Simulation summary

Formula & Space group & Method & Formation energy [eV/atom] \\
\hline
Sc$_{12}$Ni$_{6}$Te & Im$\bar{3}$, #204 & r2SCAN+rVV10 & -0.43 \\
Hf$_{2}$O & P$\bar{3}$1m, #162 & r2SCAN+rVV10 & -1.95 \\